DFT results

At the r2SCAN level, C2 In1 S1 Ta4 (P-6m2) shows a mean Bader basin volume (Ta) of 13.3 Å³, a mean Bader basin volume (In) of 22.9 Å³, a mean Bader basin volume (C) of 11.3 Å³ and a mean Bader basin volume (S) of 17.9 Å³. At the r2SCAN level, Ba1 Zn2 (C2/m) shows a mean Bader basin volume (Ba) of 31.0 Å³ and a mean Bader basin volume (Zn) of 26.8 Å³. According to r²SCAN+rVV10, C22H32Cl2Cu2N6O10 (P-1) has a mean Bader basin volume (N) of 11.5 Å³, a mean Bader basin volume (H) of 5.5 Å³, a mean Bader basin volume (Cu) of 12.2 Å³, a mean Bader basin volume (C) of 8.9 Å³, a mean Bader basin volume (O) of 16.4 Å³ and a mean Bader basin volume (Cl) of 5.3 Å³. According to r2SCAN, Ru1 Ta3 W1 (Cmcm) has a mean Bader basin volume (Ta) of 15.1 Å³, a mean Bader basin volume (W) of 18.9 Å³ and a mean Bader basin volume (Ru) of 18.7 Å³. At the r2SCAN level, Al2 Sc2 Zr1 (Cmcm) shows a mean Bader basin volume (Sc) of 13.2 Å³, a mean Bader basin volume (Zr) of 23.3 Å³ and a mean Bader basin volume (Al) of 25.7 Å³. According to r2SCAN, Al9 Ca1 Mn3 (C2/m) has a mean Bader basin volume (Ca) of 13.3 Å³, a mean Bader basin volume (Mn) of 18.8 Å³ and a mean Bader basin volume (Al) of 15.4 Å³. According to r2SCAN, Ba8Bi10O27 (R-3) has a mean Bader basin volume (Ba) of 24.4 Å³, a mean Bader basin volume (Bi) of 15.5 Å³ and a mean Bader basin volume (O) of 14.8 Å³. According to r²SCAN+rVV10, Ga1 Sb1 Sr1 (Pnma) has a mean Bader basin volume (Sr) of 20.7 Å³, a mean Bader basin volume (Ga) of 24.2 Å³ and a mean Bader basin volume (Sb) of 45.5 Å³. According to r²SCAN+U, Mo3 Na1 O16 P3 (P-1) has a mean Bader basin volume (Na) of 8.8 Å³, a mean Bader basin volume (Mo) of 10.0 Å³, a mean Bader basin volume (P) of 2.7 Å³ and a mean Bader basin volume (O) of 15.7 Å³. At the r2SCAN level, Cu5 Zn1 (Amm2) shows a mean Bader basin volume (Cu) of 11.8 Å³ and a mean Bader basin volume (Zn) of 11.7 Å³. At the r2SCAN level, Ir1 Zn2 (Pnma) shows a mean Bader basin volume (Ir) of 19.1 Å³ and a mean Bader basin volume (Zn) of 11.0 Å³. At the r2SCAN level, tetragonal spinel LiZnNbO4 (P4322) shows a mean Bader basin volume (Li) of 3.0 Å³, a mean Bader basin volume (Zn) of 10.6 Å³, a mean Bader basin volume (Nb) of 9.0 Å³ and a mean Bader basin volume (O) of 13.6 Å³. According to r2SCAN, Ag1 Ba2 Zn1 (Amm2) has a mean Bader basin volume (Ba) of 35.1 Å³, a mean Bader basin volume (Ag) of 38.8 Å³ and a mean Bader basin volume (Zn) of 35.1 Å³. According to r2SCAN, MgRh3Ir2 (C2/m) has a mean Bader basin volume (Mg) of 5.0 Å³, a mean Bader basin volume (Rh) of 15.9 Å³ and a mean Bader basin volume (Ir) of 16.1 Å³. At the r²SCAN+rVV10 level, H8 N2 O13 P4 Ti1 (P-1) shows a mean Bader basin volume (N) of 15.4 Å³, a mean Bader basin volume (H) of 2.6 Å³, a mean Bader basin volume (Ti) of 6.7 Å³, a mean Bader basin volume (P) of 2.9 Å³ and a mean Bader basin volume (O) of 16.1 Å³. According to r2SCAN, MgO (P42/mnm) has a mean Bader basin volume (Mg) of 5.1 Å³ and a mean Bader basin volume (O) of 19.6 Å³. According to r2SCAN, Sr2Ca3Sn4 (P21/c) has a mean Bader basin volume (Sr) of 22.7 Å³, a mean Bader basin volume (Ca) of 16.1 Å³ and a mean Bader basin volume (Sn) of 50.3 Å³. At the r2SCAN level, As1 Mg1 Pd5 (P4/mmm) shows a mean Bader basin volume (Mg) of 5.5 Å³, a mean Bader basin volume (Pd) of 18.1 Å³ and a mean Bader basin volume (As) of 14.0 Å³. According to r²SCAN+rVV10, bismuth(III) sulfide (C2/m) has a mean Bader basin volume (Bi) of 22.4 Å³ and a mean Bader basin volume (S) of 28.5 Å³. At the r²SCAN+rVV10 level, Ac1 F1 Te1 (P-6m2) shows a mean Bader basin volume (Ac) of 23.6 Å³, a mean Bader basin volume (Te) of 42.0 Å³ and a mean Bader basin volume (F) of 13.3 Å³. At the r2SCAN level, Ca2 Cu1 Rh3 Sn4 (P-4m2) shows a mean Bader basin volume (Ca) of 14.8 Å³, a mean Bader basin volume (Rh) of 24.6 Å³, a mean Bader basin volume (Cu) of 17.5 Å³ and a mean Bader basin volume (Sn) of 23.3 Å³. According to r2SCAN, Pd8 Pt1 Sb2 (C2/m) has a mean Bader basin volume (Pd) of 15.8 Å³, a mean Bader basin volume (Pt) of 18.1 Å³ and a mean Bader basin volume (Sb) of 16.9 Å³. According to r²SCAN+U, Cl2 Co1 F2 K2 (C2/m) has a mean Bader basin volume (K) of 20.1 Å³, a mean Bader basin volume (Co) of 10.6 Å³, a mean Bader basin volume (Cl) of 31.4 Å³ and a mean Bader basin volume (F) of 15.4 Å³. At the r2SCAN level, Ag2 O6 Te1 Zr1 (R-3) shows a mean Bader basin volume (Ag) of 16.6 Å³, a mean Bader basin volume (Zr) of 10.0 Å³, a mean Bader basin volume (Te) of 8.2 Å³ and a mean Bader basin volume (O) of 11.9 Å³. According to r²SCAN+rVV10, ZrSnTe4 (Cmc21) has a mean Bader basin volume (Zr) of 15.2 Å³, a mean Bader basin volume (Sn) of 24.0 Å³ and a mean Bader basin volume (Te) of 38.2 Å³. At the r2SCAN level, Ti2FeCo (P4/mmm) shows a mean Bader basin volume (Ti) of 9.9 Å³, a mean Bader basin volume (Fe) of 16.5 Å³ and a mean Bader basin volume (Co) of 16.8 Å³. According to r2SCAN, Mo1 O6 Sb2 (P-1) has a mean Bader basin volume (Mo) of 8.9 Å³, a mean Bader basin volume (Sb) of 19.1 Å³ and a mean Bader basin volume (O) of 13.7 Å³. According to r2SCAN, Hg1 Na1 O4 P1 (Cmcm) has a mean Bader basin volume (Na) of 8.1 Å³, a mean Bader basin volume (Hg) of 19.2 Å³, a mean Bader basin volume (P) of 2.8 Å³ and a mean Bader basin volume (O) of 14.7 Å³. At the r2SCAN level, Nb12 Sn1 Zn3 (Pmmm) shows a mean Bader basin volume (Nb) of 17.4 Å³, a mean Bader basin volume (Zn) of 16.2 Å³ and a mean Bader basin volume (Sn) of 21.9 Å³. At the r2SCAN level, Pd1 Sc2 Zn3 (Fmmm) shows a mean Bader basin volume (Sc) of 11.5 Å³, a mean Bader basin volume (Pd) of 23.7 Å³ and a mean Bader basin volume (Zn) of 18.3 Å³. At the r2SCAN level, Pd2 Sc1 Zn10 (Fmmm) shows a mean Bader basin volume (Sc) of 12.7 Å³, a mean Bader basin volume (Pd) of 17.7 Å³ and a mean Bader basin volume (Zn) of 14.9 Å³. According to r2SCAN, F6 Rb3 Y1 (Fm-3m) has a mean Bader basin volume (Rb) of 28.8 Å³, a mean Bader basin volume (Y) of 12.1 Å³ and a mean Bader basin volume (F) of 19.7 Å³.